Computed values

compound; space group; system; method; remark; result
Ti2Pt; I4/mmm; neutral nitrogen interstitial defect (N_i), 27-atom cell; DFT (PBEsol); -; density of states within about 0.4 eV of the Fermi energy 0.783 states/eV per atom
Ba2Zn4Ga3Ge; C222; cadmium at the gallium position (Cd_Ga) (5-fold site), 1 in 9; r2SCAN meta-GGA; -; density of states within about 0.4 eV of the Fermi energy 0.421 states/eV per atom
Pt9Zn2In; P4/mmm; neutral missing platinum atom (v_Pt) (site 1 of 4), 24-atom cell; optPBE-vdW; -; density of states within about 0.4 eV of the Fermi energy 0.793 states/eV per atom
SnSi3C2Ge2; Fmm2; -; HSE06 hybrid DFT; doubtful; density of states within about 0.4 eV of the Fermi energy 0.205 states/eV per atom
LaLu3Co2Sn5; Cm; -; DFT (PBEsol); -; "density of states within about 0.4 eV of the Fermi energy 0.597 states/eV per atom; energy relative to the composition-weighted average of Lu4Co2Sn5 and La4Co2Sn5 in their C2/m forms -4.693 meV atom⁻¹"
Mg3Y3PtCuZn; P3; -; DFT (PBEsol); -; density of states within about 0.4 eV of the Fermi energy 0.777 states/eV per atom
Nb7Au; P4/mmm; -; r2SCAN meta-GGA; -; density of states within about 0.4 eV of the Fermi energy 0.847 states/eV per atom
FePdP; P4/nmm; -; rev-vdW-DF2; -; density of states within about 0.4 eV of the Fermi energy 0.966 states/eV per atom
Au5AgSi; P4/mmm; neutral silver self-interstitial (Ag_i), 28-atom cell; HSE06 hybrid DFT; -; density of states within about 0.4 eV of the Fermi energy 0.249 states/eV per atom
ordered TaSe1.5Te0.5; P-6m2; -; rev-vdW-DF2; -; density of states within about 0.4 eV of the Fermi energy 0.758 states/eV per atom
BaCuAlSi2; I-4m2; tin at the silicon position (Sn_Si), 1 in 10; HSE12; -; density of states within about 0.4 eV of the Fermi energy 0.163 states/eV per atom
Mn4Fe3RuNi4Ga4; P-43m; -; DFT-LDA; -; "density of states within about 0.4 eV of the Fermi energy 0.795 states/eV per atom; spin polarisation near the Fermi level 39.93 %; Hill-averaged shear modulus GH 88.95 GPa; Hill Young's modulus EH 236.3 GPa; highest zone-center phonon frequency of the computed cell 310.0 cm-1; maximum local spin moment 2.668 μ_B"
Ta2AgAl3; P63/mmc; neutral aluminum on the silver site (Al_Ag), 36-atom cell; r²SCAN+SOC; -; density of states within about 0.4 eV of the Fermi energy 0.268 states/eV per atom
Zr2WTi2C5; R3m; -; r²SCAN+SOC; -; density of states within about 0.4 eV of the Fermi energy 0.237 states/eV per atom
Ba3Zn4Si4; C2/m; aluminum at the zinc position (Al_Zn) (4-fold site), 1 in 12; DFT (PBEsol); -; density of states within about 0.4 eV of the Fermi energy 0.371 states/eV per atom
Sc3ZnN2; P63/mmc; aluminum at the zinc position (Al_Zn), 1 in 8; r2SCAN meta-GGA; -; density of states within about 0.4 eV of the Fermi energy 0.443 states/eV per atom
YPd7Si2; I4/mmm; neutral Si vacancy, 30-atom cell; SCAN+rVV10; -; density of states within about 0.4 eV of the Fermi energy 0.279 states/eV per atom
TiTaCo2Al4; P4mm; Zn substituting for Al (next to 4 Co and 4 Ti), 25% Zn; SCAN+rVV10; -; density of states within about 0.4 eV of the Fermi energy 0.659 states/eV per atom
CdGeP2; Cm; -; DFT (PBEsol); -; density of states within about 0.4 eV of the Fermi energy 0.259 states/eV per atom
Sc6Ge2PTe3; C2/m; -; OFR2; -; density of states within about 0.4 eV of the Fermi energy 0.288 states/eV per atom
GeSi3C; R3m; Ga substituting for Si (site 3 of 6), 1 in 18; DFT-LDA; -; density of states within about 0.4 eV of the Fermi energy 0.133 states/eV per atom
Pt5Pd7; Cm; -; HSE06 hybrid DFT; -; density of states within about 0.4 eV of the Fermi energy 1.221 states/eV per atom
Hf3Zr4TiN8; R-3m; Cl substituting for N (next to 3 Hf and 3 Zr), 1 in 16; HSE06 hybrid DFT; -; density of states within about 0.4 eV of the Fermi energy 0.287 states/eV per atom
SrCu2O3; Cmmm; carbon at the oxygen position (C_O) (6-fold site), 8.33% C; r2SCAN meta-GGA; -; density of states within about 0.4 eV of the Fermi energy 0.415 states/eV per atom
Ba8Rh2AsP; P-1; -; r2SCAN meta-GGA; -; density of states within about 0.4 eV of the Fermi energy 0.636 states/eV per atom
MgCrPd6; Pmmm; -; DFT (PBEsol); -; "density of states within about 0.4 eV of the Fermi energy 0.984 states/eV per atom; maximum local spin moment 2.807 μ_B"
Au2Cu4Sn3Bi3; P3m1; -; HSE06 hybrid DFT; -; density of states within about 0.4 eV of the Fermi energy 0.370 states/eV per atom
Au5Sn; R32; W substituting for Au (next to 9 Au and 3 Sn), 1 in 20; DFT (PBEsol); -; density of states within about 0.4 eV of the Fermi energy 0.387 states/eV per atom
Sc3RuGa2AlZn2; Amm2; -; SG4; -; "density of states within about 0.4 eV of the Fermi energy 0.753 states/eV per atom; energy relative to the composition-weighted average of Sc3RuGa2Al3 and Sc3RuGa2Zn3 in their P-62m forms 0.095 meV atom⁻¹"
ordered Hf0.2Ti0.8C; R-3m; neutral missing titanium atom (v_Ti) (site 2 of 2), 40-atom cell; r2SCAN meta-GGA; -; density of states within about 0.4 eV of the Fermi energy 0.244 states/eV per atom
Sr5CaZn6; C2/m; hafnium at the strontium position (Hf_Sr) (site 3 of 3), 1 in 15; r²SCAN+SOC; -; density of states within about 0.4 eV of the Fermi energy 0.693 states/eV per atom
Mn3GeC; R-3m; aluminum at the germanium position (Al_Ge), 1 in 7; DFT (PBEsol); -; "density of states within about 0.4 eV of the Fermi energy 0.755 states/eV per atom; spin polarisation near the Fermi level -26.56 %; cell spin magnetic moment 20.35 μ_B; maximum local spin moment 0.938 μ_B"